Simulation summary

Q: What does PBEsol on HSE06 geometries give for Cu on Ti's site in rutile TiO2 (P42/mnm) (charge -1, spin 1, about D2h symmetry, nucleus: Ti with 6 O at 1.92 to 2.04 Å, 3.52 Å from the atom with the most spin, mean of 4 alike) (remark: not checked against measurements)?
A: The ⁴⁷Ti quadrupolar coupling constant is -13.2 MHz.